Calculated properties

Formula; Case; Functional; Remark; Result
3C-SiC (space group F-43m) with 0.926% of the C atoms replaced by B (4.5×10²⁰ cm⁻³); periodic dopants in the neutral charge state, lattice vectors of the r2SCAN-relaxed undoped host, spin-orbit effects omitted; TASK on r2SCAN geometries; "not checked against measurements; its carriers are neither clearly free nor bound; the valence band edge is ill-defined"; "calculated average minority-spin in-gap impurity band energy relative to the VBM 0.15 eV; calculated offset from the valence band maximum to the lower edge of the minority-spin in-gap dopant band 0.00 eV; calculated energy above Ev of the top of the minority-spin impurity band in the band gap 0.25 eV; in-gap impurity band (IB) occupancy for minority spin 68 %; fraction of the minority-spin in-gap impurity band localized on B 17 %; contribution of the atoms neighboring B to the minority-spin in-gap impurity band 17 %"
2H-MoSe2 (P63/mmc) substitutionally doped with nitrogen to 5.0×10²⁰ cm⁻³ (1.56% of the selenium sites); periodically doped bulk layered solid, neutral dopants, cell held at the pristine r2SCAN+rVV10 size and shape, no spin-orbit interaction; LAK on r2SCAN+rVV10 geometries; "not checked against measurements; its carriers are neither clearly free nor bound; the valence band edge is ill-defined"; "calculated average minority-spin in-gap impurity band energy relative to the VBM 0.18 eV; calculated offset from the valence band maximum to the lower edge of the minority-spin in-gap dopant band 0.13 eV; calculated energy above Ev of the top of the minority-spin impurity band in the band gap 0.26 eV; in-gap impurity band (IB) occupancy for minority spin 5 %; fraction of the minority-spin in-gap impurity band localized on N 11 %; contribution of the atoms neighboring N to the minority-spin in-gap impurity band 15 %"
GaN in the P63mc structure containing 9.2×10²⁰ germanium impurities per cubic centimeter on 2.08% of the nitrogen lattice positions; periodic dopants in the neutral charge state, lattice vectors of the r2SCAN-relaxed undoped host, spin-orbit effects omitted; TASK on r2SCAN geometries; "not checked against measurements; the valence band edge is ill-defined"; "calculated average minority-spin in-gap impurity band energy relative to the VBM 1.06 eV; calculated offset from the valence band maximum to the lower edge of the minority-spin in-gap dopant band 0.83 eV; calculated energy above Ev of the top of the minority-spin impurity band in the band gap 1.22 eV; in-gap impurity band (IB) occupancy for minority spin 67 %; fraction of the minority-spin in-gap impurity band localized on Ge 30 %; contribution of the atoms neighboring Ge to the minority-spin in-gap impurity band 24 %"
GaN in the P63mc structure containing 6.1×10²⁰ cadmium impurities per cubic centimeter on 1.39% of the gallium lattice positions; periodic dopants in the neutral charge state, lattice vectors of the r2SCAN-relaxed undoped host, spin-orbit effects omitted; LAK on r2SCAN geometries; "not checked against measurements; its carriers are neither clearly free nor bound; the valence band edge is ill-defined"; "calculated average minority-spin in-gap impurity band energy relative to the VBM 0.07 eV; calculated offset from the valence band maximum to the lower edge of the minority-spin in-gap dopant band 0.01 eV; calculated energy above Ev of the top of the minority-spin impurity band in the band gap 0.15 eV; in-gap impurity band (IB) occupancy for minority spin 41 %; fraction of the minority-spin in-gap impurity band localized on Cd 8 %; contribution of the atoms neighboring Cd to the minority-spin in-gap impurity band 32 %"
SiGe:N (F-43m, N_N = 7.3×10²⁰ cm⁻³, 3.12% of Ge sites); neutral dopants periodically arranged in the ordered alloy, cell fixed to the undoped r2SCAN one, site point group 3m, spin-orbit interaction omitted; r²SCAN; not checked against measurements; "calculated average minority-spin in-gap impurity band energy relative to the VBM 0.73 eV; calculated offset from the valence band maximum to the lower edge of the minority-spin in-gap dopant band 0.29 eV; calculated energy above Ev of the top of the minority-spin impurity band in the band gap 0.91 eV; in-gap impurity band (IB) occupancy for minority spin 0.0 %; fraction of the minority-spin in-gap impurity band localized on N 10 %; contribution of the atoms neighboring N to the minority-spin in-gap impurity band 30 %"
Si (Fd-3m) doped with 1.85 at.% substitutional N (9.2×10²⁰ cm⁻³); periodic impurity array (q = 0), undoped r2SCAN latt. params., site sym. 3m, w/o SOC; HSE06 on r2SCAN geometries; "not checked against measurements; another form is close in energy, and other methods may prefer it"; "calculated average minority-spin in-gap impurity band energy relative to the VBM 1.06 eV; calculated offset from the valence band maximum to the lower edge of the minority-spin in-gap dopant band 0.47 eV; calculated energy above Ev of the top of the minority-spin impurity band in the band gap 1.32 eV; in-gap impurity band (IB) occupancy for minority spin 0.0 %; fraction of the minority-spin in-gap impurity band localized on N 10 %; contribution of the atoms neighboring N to the minority-spin in-gap impurity band 32 %"
3C-SiC (space group F-43m) doped with 1.8×10²¹ cm⁻³ B occupying 3.7% of the C sites; periodic dopants in the neutral charge state, lattice vectors of the r2SCAN-relaxed undoped host, spin-orbit effects omitted; TASK on r2SCAN geometries; "not checked against measurements; its carriers are neither clearly free nor bound; the valence band edge is ill-defined"; "calculated average minority-spin in-gap impurity band energy relative to the VBM 0.26 eV; calculated offset from the valence band maximum to the lower edge of the minority-spin in-gap dopant band -0.17 eV; calculated energy above Ev of the top of the minority-spin impurity band in the band gap 0.57 eV; in-gap impurity band (IB) occupancy for minority spin 55 %; fraction of the minority-spin in-gap impurity band localized on B 20 %; contribution of the atoms neighboring B to the minority-spin in-gap impurity band 20 %"
heavily N-doped diamond (Fd-3m, doping concentration 1.4 × 10²¹ cm⁻³, 0.781% of C lattice sites); periodic impurity array (q = 0), undoped r2SCAN latt. params., site sym. 3m, w/o SOC; r²SCAN; not checked against measurements; "calculated average minority-spin in-gap impurity band energy relative to the VBM 4.14 eV; calculated offset from the valence band maximum to the lower edge of the minority-spin in-gap dopant band 3.82 eV; calculated energy above Ev of the top of the minority-spin impurity band in the band gap 4.39 eV; in-gap impurity band (IB) occupancy for minority spin 0.0 %; fraction of the minority-spin in-gap impurity band localized on N 16 %; contribution of the atoms neighboring N to the minority-spin in-gap impurity band 37 %"
4H-SiC:In (P63mc, [In] = 1.3×10²¹ cm⁻³, 2.78% of Si sites); ordered neutral h-site dopants, 4 C neighbors, undoped-host lattice (r2SCAN), site sym. 3m, w/o SOC; LAK on r2SCAN geometries; "not checked against measurements; another form is close in energy, and other methods may prefer it; its carriers are neither clearly free nor bound; the valence band edge is ill-defined"; "calculated average minority-spin in-gap impurity band energy relative to the VBM 0.27 eV; calculated offset from the valence band maximum to the lower edge of the minority-spin in-gap dopant band 0.02 eV; calculated energy above Ev of the top of the minority-spin impurity band in the band gap 0.45 eV; in-gap impurity band (IB) occupancy for minority spin 21 %; fraction of the minority-spin in-gap impurity band localized on In 15 %; contribution of the atoms neighboring In to the minority-spin in-gap impurity band 35 %"
SiGe (F-43m) with N on 3.7% of the Ge sites (8.7×10²⁰ cm⁻³); ordered alloy, periodic array of neutral dopants, at the undoped r2SCAN lattice, site symmetry 3m, no spin-orbit coupling; TASK on r2SCAN geometries; "not checked against measurements; another form is close in energy, and other methods may prefer it"; "calculated average minority-spin in-gap impurity band energy relative to the VBM 0.92 eV; calculated offset from the valence band maximum to the lower edge of the minority-spin in-gap dopant band 0.22 eV; calculated energy above Ev of the top of the minority-spin impurity band in the band gap 1.26 eV; in-gap impurity band (IB) occupancy for minority spin 0.0 %; fraction of the minority-spin in-gap impurity band localized on N 12 %; contribution of the atoms neighboring N to the minority-spin in-gap impurity band 33 %"
3C-SiC (F-43m) with B on 3.12% of the C sites (1.5×10²¹ cm⁻³); periodic array of neutral dopants, at the undoped r2SCAN lattice, no spin-orbit coupling; LAK on r2SCAN geometries; "not checked against measurements; its carriers are neither clearly free nor bound; the valence band edge is ill-defined"; "calculated average minority-spin in-gap impurity band energy relative to the VBM 0.17 eV; calculated offset from the valence band maximum to the lower edge of the minority-spin in-gap dopant band -0.06 eV; calculated energy above Ev of the top of the minority-spin impurity band in the band gap 0.35 eV; in-gap impurity band (IB) occupancy for minority spin 60 %; fraction of the minority-spin in-gap impurity band localized on B 18 %; contribution of the atoms neighboring B to the minority-spin in-gap impurity band 18 %"